DFT results

formula & symmetry & method & cell volume per atom [Å³ per atom] \\
\hline
Bi4Au2K & P42/mnm & r2SCAN+rVV10 & 29.0 \\